First-principles data

| compound | space group | system | theory | remark | result |
|---|---|---|---|---|---|
| La3Ba | R-3m, #166 | - | PBEsol | - | C13 6.43 GPa; C33 45.92 GPa; C44 11.10 GPa; ν_H 0.224; longitudinal acoustic velocity (polycrystalline average) 2.519 km s⁻¹; v_t (polycrystal) 1.502 km s⁻¹ |
| Ti8C3P2N3 | P-3m1 | S substituting for P, 16.7% S | HSE12s | - | electronic DOS in a window of about ±0.4 eV centered on the Fermi energy 0.234 states/eV per atom |
| SnZrSe4 | Cmc21, #36 | - | rVV10 | without LO-TO splitting | ω_max(Γ) 274 cm⁻¹ |
| NiCo6Ir | P-6m2, #187 | neutral hydrogen interstitial, 24-atom cell, from the pure elements | PBEsol | - | ΔE_f -0.1 eV |
| Co4ZrMg | F-43m, #216 | indium substitutional on magnesium, 1 in 4 | r²SCAN | - | electronic DOS in a window of about ±0.4 eV centered on the Fermi energy 0.891 states/eV per atom; spin polarisation near the Fermi level -48.65 %; largest on-site spin moment 1.698 μ_B |
| AlY4S3 | Cmmm, #65 | - | optB86b-vdW | - | electronic DOS in a window of about ±0.4 eV centered on the Fermi energy 0.380 states/eV per atom |
| ScGeTe | - | (100)-oriented film, about 10 Å thick (on the ordered crystal's own axes), with Se for the outermost Te | HSE06 | - | WF 4.1 eV |
| NbTi2Zr2N5 | R3m, #160 | neutral zirconium-on-niobium antisite, 40-atom cell, from the pure elements | PET-OMat-S (machine-learned potential) | doubtful: the cells may differ in a second way, such as a distortion that only some of them made, so their differences needn't come from the stated change | ΔE_f -1.7 eV |
| Ti4C2AsSe | P-6m2, #187 | neutral titanium interstitial, 32-atom cell, from the pure elements | PBEsol | - | ΔE_f 3.4 eV |
| Al2MgBa2As4 | C2/m, #12 | (0 1 0) slab, 6.1 Å film | LDA | doubtful: it includes the strain energy of another functional's geometry | surface energy per unit area 1.0 J/m² |
| Cu2Ni5La5 | C2/m, #12 | calcium substitutional on lanthanum (11-fold site), 1 in 15 | r²SCAN+SOC | doubtful: it includes the strain energy of another functional's geometry | substitution energy E_sub 0.5 eV |
| Zn2SrAs2 | - | (100)-oriented film, about 8 Å thick (on the ordered crystal's own axes), with Sb for the outermost As | LDA | - | WF 3.7 eV |
| Ru2Ni3Al5 | Cmmm | (100) surface, 4.1 Å film | PBEsol | - | WF 4.8 eV |
| HfScTe4 | P2/m, #10 | niobium substitutional on hafnium, 1 in 4 | MACE-MPA-0 (machine-learned potential) | doubtful: it includes the strain energy of another functional's geometry | substitution energy E_sub 1.3 eV |
| YHf4Co5 | P4/mmm | - | HSE06 | - | magnetic moment 0.4 μ_B/atom |
| Al2B3P4As | R3m | - | LDA | - | calculated largest energy gap near the Fermi level 0.466 eV; calculated gap between the highest occupied and lowest unoccupied levels 0.466 eV |
| wurtzite-stannite copper zinc silicon selenide | - | antimony substitutional on copper, 1 in 8 | r²SCAN | - | substitution energy E_sub 2.7 eV |
| Na2KP | Fm-3m, #225 | (1 1 0) slab, 10.1 Å film | SCAN+rVV10 | - | IP 2.7 eV |
| NiHfGe | Pnma, #62 | (1 0 0) slab, 12.9 Å film | PET-OMat-S (machine-learned potential) | - | surface energy per unit area 2.1 J/m² |
| NiCo3 | P63/mmc, #194 | tungsten substitutional on nickel, 1 in 6 | PBEsol | - | lattice constant a 4.950 Å; cell length c 3.981 Å; average distance from the impurity site to the 12 nearest atoms 2.501 Å; ΔV_atom/V_atom 1.712 % |
| A15 trichromium silicide | - | iridium substitutional on chromium, 1 in 24 | AM05 | doubtful: it includes the strain energy of another functional's geometry | substitution energy E_sub 0.6 eV |
| PdRa2O3 | Immm, #71 | (0 0 1) slab, 6.7 Å film | r²SCAN+SOC | - | E_vac − E_CBM 1.7 eV |
| InAgKCl6 | C2, #5 | (1 0 0) slab, 10.4 Å film | r²SCAN | - | surface energy per unit area 0.2 J/m² |
| B20 AlPt | - | (0 0 1) slab, 9.7 Å film | vdW-DF2 | - | electronic DOS in a window of about ±0.2 eV centered on the Fermi energy 0.291 states/eV per atom |